Simulation summary

According to HSE06 on r²SCAN geometries, an H atom (of a hydroxyl; nearest O at 0.969 and 2.08 Å; its O has Ga at 1.97 Å (which has 4 O), In at 2.19 Å (6 O)) at interstitial H (charge -1; as a hydroxyl; nearest metals Ga at 2.4 Å, Ga at 2.5 Å, Zn at 2.5 Å, Ga at 2.8 Å and In at 2.8 Å) in amorphous InGaZnO4 (cooled at 3 K/ps) (remark: such values missed their lab check, which had only other elements; a learned potential made the glass; the structure isn't a minimum in HSE06; metals trap two of the electrons, and in HSE06 such forms are almost never as stable as charge +1; includes a lasting rearrangement of the glass) has a C_Q (e²qQ/h) of ²H of 0.284 MHz and a quadrupolar asymmetry parameter η_Q of 0.04.
According to harmonic transition-state theory on rev-vdW-DF2, the reaction CHOH* → CH* + OH* on Rh(111) (remark: this method missed its lab check on barriers) has a decadic logarithm of the forward rate coefficient in s⁻¹ at 200 °C of 7.1, a decadic logarithm of the forward rate coefficient in s⁻¹ at 300 °C of 8.1, a decadic logarithm of the forward rate coefficient in s⁻¹ at 400 °C of 8.8 and a log10 of the reverse rate constant in s⁻¹ at 300 °C, per site at unit coverages of 2.5.
At the r²SCAN+rVV10 level, the etch step (*N)2SiF2 + H2S(g) → (*N)SiF2(SH) + *NH (H2S breaking the Si-N back bond; once the site has reacted with 1 HF; the site also has a dative bond to *NH2) on β-Si₃N₄(0001) with surface group densities of 6.0 nm⁻² for NH₂ and 6.0 nm⁻² for NH (1.50 nm² cell) (remark: not checked against measurements; other bonds change too) shows a reaction energy ΔE at the best site identified (product minus isolated reactants) of -0.63 eV.
At the HSE06 level, Cd on the Ga site adjacent to Si on the Ga site in wurtzite GaN [P6₃mc, hexagonal] (net spin 1 μB at charge +1 and 0 μB at charge 0) (remark: such values missed their lab check) shows an effective vibrational quantum ħΩ at charge +1 along the generalized coordinate Q between charge states +1 and 0 of 30 meV, a structural relaxation energy of the q = 0 state from the atomic positions of the q = +1 state of 0.47 eV, a mean number of phonons emitted (Huang–Rhys factor) on relaxing in charge state 0 from the charge +1 geometry of 10, an effective vibrational quantum ħΩ at charge 0 along the generalized coordinate Q between charge states +1 and 0 of 37 meV and a free-to-bound emission linewidth at 0 K (electron capture in charge state +1) of 0.39 eV.
According to r2SCAN, Pca2₁ ZrO₂ with Sc on 3.12% and Ta on 3.12% of the cation sites (stress-free, one quasi-random Zr30ScTaO64 cell, uniform polarization reversal with oxygen crossing the cation planes, through Pbcm) (remark: not checked against measurements) has a barrier height for polarization switching of 142.7 meV per formula unit, a relative energy of the reversed state (initial state = 0, dopants not redistributed) of -0.3 meV per formula unit and a ferroelectric polarization P_s along c, half of the total reversal 2P_s of 68.3 μC/cm2.
According to r²SCAN+rVV10, tricarbonyl(trimethylenemethane)ruthenium adsorbed on a full inhibitor layer of trimethoxy(phenyl)silane (bound by SiPh(OMe)3 + H* → SiC8H11O2* + CH4O; 2.1 per nm²) on a-SiO₂ with an OH site density of 4.1 sites/nm² (1.45 nm² cell) (remark: one patch of a glass that a learned potential made; the slab has a lower form) has a shortest intermolecular H···H contact (molecule to inhibitor) of 2.22 Å, a h(Ru) of the precursor above the uppermost heavy atom of the unperturbed layer of 0.7 Å and a q_Bader of the adsorbed molecule of -0.01 e.
At the r²SCAN+rVV10 level, SiMe3(OMe) adsorbed on bare α-Al2O3(0001) (coverage 0.73 per nm², intact) (remark: at best metastable, as a reacted form is lower in r2SCAN+rVV10) shows a net charge of the adsorbed species by Bader partitioning of 0.00 e and an E_vac(after adsorption) − E_vac(before adsorption) of -0.74 eV.
According to r²SCAN on HSE06 geometries, a vacancy of O next to a vacancy of O in hexagonal La2O3 [P-3m1] (charge +1, spin 1/2, on the O site with 6 La at a mean 2.73 Å and the O site with 4 La at a mean 2.39 Å, about Cs symmetry, nucleus: La with 6 O at 2.35 to 2.71 Å, with the most spin) (remark: hardly checked against measurements for such a metal; the orbital term is left out, and may be large; the isotropic part lacks core polarization) has an isotropic part of the ¹³⁹La hyperfine tensor of 235 MHz and a lanthanum-139 axial hyperfine parameter b (with A∥ = a + 2b) of 23.1 MHz.